Computed values

Calculations on ordered Ga$_{0.375}$Al$_{0.625}$N (space group Cm) (-0.5% isotropic strain within the (001) plane) with MACE-MPA-0 (machine-learned potential) yield a ΔE vs. the undeformed cell of 0.612 meV atom⁻¹ and a mean in-plane stress (negative in compression) of -1.782 GPa. With PBE, we obtain for hexagonal CsMgCl3 (space group P63/mmc) (+0.5% biaxial strain in the (0001) plane) a ΔE vs. the undeformed cell of 0.017 meV atom⁻¹ and a mean in-plane stress (negative in compression) of 0.146 GPa. Calculations on Mg3ZnO4 (space group Pm-3m) (+1.2% shear strain between [001] and [110]) with PBE+D3(BJ) yield a ΔE vs. the undeformed cell of 0.497 meV atom⁻¹ and a shear component of the stress tensor of 1.417 GPa. Calculations on LaYO$_{3}$ (lanthanum yttrium oxide) (space group P3m1) (+2% strain along [0001], no Poisson relaxation) with PBEsol yield a ΔE vs. the undeformed cell of 2.433 meV atom⁻¹ and a uniaxial stress (tension positive) of 2.939 GPa. With MACE-MPA-0 (machine-learned potential), we obtain for rutile tin dioxide (+2% strain along [100], no Poisson relaxation) a ΔE vs. the undeformed cell of 3.336 meV atom⁻¹ and a uniaxial stress (tension positive) of 4.199 GPa. With PBE, we obtain for wurtzite zinc sulfide (space group P6$_{3}$mc) (+2% isotropic strain within the (10$\bar{1}$0) plane) a ΔE vs. the undeformed cell of 5.848 meV atom⁻¹ and a mean in-plane stress (negative in compression) of 2.458 GPa. Calculations on CoNiO$_{2}$ (space group R$\bar{3}$m) (-1.2% isotropic strain within the (11$\bar{2}$0) plane) with rigid-ion Morse (force field) yield a ΔE vs. the undeformed cell of 3.056 meV atom⁻¹ and a mean in-plane stress (negative in compression) of -4.429 GPa. Calculations on ordered HgS$_{0.5}$Te$_{0.5}$ (space group P3m1) (uniaxial strain ε = -2% along [0001]) with PBEsol yield a ΔE vs. the undeformed cell of 2.358 meV atom⁻¹ and a uniaxial stress (tension positive) of -1.184 GPa. With EAM (force field), we obtain for B2 cobalt aluminide (space group Pm$\bar{3}$m) (uniaxial strain ε = +2% along [111]) a ΔE vs. the undeformed cell of 3.918 meV atom⁻¹ and a uniaxial stress (tension positive) of 5.587 GPa. With MACE-MPA-0 (machine-learned potential), we obtain for PbSrHfNbO6 (space group F-43m) (-1.5% biaxial strain in the (001) plane, other dimensions held) a ΔE vs. the undeformed cell of 7.872 meV atom⁻¹ and a mean in-plane stress (negative in compression) of -6.188 GPa. Calculations on Ba$_{2}$SrTi$_{3}$O$_{9}$ (space group Cm) (+1% isotropic strain within the (001) plane) with MACE-MPA-0+D3(BJ) (machine-learned potential) yield a ΔE vs. the undeformed cell of 2.372 meV atom⁻¹ and a mean in-plane stress (negative in compression) of 2.879 GPa. Calculations on rock-salt NbC (space group Fm-3m) (-1.5% biaxial strain in the (111) plane) with MEAM (force field) yield a ΔE vs. the undeformed cell of 10.54 meV atom⁻¹ and a mean in-plane stress (negative in compression) of -9.626 GPa. Calculations on SrNbSbS$_{6}$ (space group P312) (uniaxial strain ε = +3% along [0001]) with MACE-MPA-0 (machine-learned potential) yield a ΔE vs. the undeformed cell of 2.036 meV atom⁻¹ and a uniaxial stress (tension positive) of 0.844 GPa. Calculations on ordered In$_{0.75}$Ga$_{0.25}$P$_{0.25}$As$_{0.75}$ (space group R3m) (uniaxial strain ε = -3% along [11$\bar{2}$0]) with PET-OMAD-S+D3(BJ) (machine-learned potential) yield a ΔE vs. the undeformed cell of 5.640 meV atom⁻¹ and a uniaxial stress (tension positive) of -2.339 GPa. Calculations on TiNbO4 (space group Pca21) (-3.6% biaxial strain in the (100) plane) with r²SCAN (remark: doubtful) yield a ΔE vs. the undeformed cell of 23.43 meV atom⁻¹ and a mean in-plane stress (negative in compression) of -7.498 GPa. With LDA, we obtain for ordered Ge$_{0.25}$Si$_{0.75}$O$_{2}$ (space group C2) ((100) biaxial strain, ε$_{∥}$ = +2%, ε$_{⊥}$ = 0) a ΔE vs. the undeformed cell of 1.045 meV atom⁻¹ and a mean in-plane stress (negative in compression) of 0.750 GPa. Calculations on ordered W$_{0.5}$Mo$_{0.5}$O$_{3}$ (space group Fm$\bar{3}$m) (+2% isotropic strain within the (001) plane) with PBEsol+U yield a ΔE vs. the undeformed cell of 17.27 meV atom⁻¹ and a mean in-plane stress (negative in compression) of 10.57 GPa. With r²SCAN, we obtain for ordered In$_{0.5}$Al$_{0.5}$GaO$_{3}$ (space group Cm) (uniaxial strain ε = +3.6% along [100]) a ΔE vs. the undeformed cell of 4.499 meV atom⁻¹ and a uniaxial stress (tension positive) of 1.458 GPa. Calculations on TaNbC (space group P$\bar{3}$m1) (+1.5% isotropic strain within the (11$\bar{2}$0) plane) with optB86b-vdW yield a ΔE vs. the undeformed cell of 9.360 meV atom⁻¹ and a mean in-plane stress (negative in compression) of 7.209 GPa. With PET-OMAD-S (machine-learned potential), we obtain for LiAlW$_{2}$O$_{8}$ (space group P2) (-1.5% isotropic strain within the (100) plane) a ΔE vs. the undeformed cell of 4.068 meV atom⁻¹ and a mean in-plane stress (negative in compression) of -4.300 GPa. With RPBE, we obtain for Sr$_{2}$TiNbO$_{6}$ (space group P4/mmm) ((001) biaxial strain, ε$_{∥}$ = -3%, ε$_{⊥}$ = 0) a ΔE vs. the undeformed cell of 32.94 meV atom⁻¹ and a mean in-plane stress (negative in compression) of -14.64 GPa. Calculations on YSc4N5 (space group I4/m) (-1% biaxial strain in the (110) plane) with r²SCAN yield a ΔE vs. the undeformed cell of 3.460 meV atom⁻¹ and a mean in-plane stress (negative in compression) of -4.688 GPa. Calculations on K$_{2}$BaSi$_{4}$ (space group Ima2) (uniaxial strain ε = +2.4% along [010]) with PBE yield a ΔE vs. the undeformed cell of 1.122 meV atom⁻¹ and a uniaxial stress (tension positive) of 0.479 GPa. Calculations on WO3 (space group Pm-3m) (+1.5% uniaxial strain along [111]) with PET-MAD-S 1.6 (machine-learned potential) yield a ΔE vs. the undeformed cell of 1.627 meV atom⁻¹ and a uniaxial stress (tension positive) of 2.616 GPa.